Computed values

| Formula | Symmetry | Method | ΔH_f [eV per atom] |
|---|---|---|---|
| Cu2AuIn4 | C2/m | r²SCAN | -0.12 |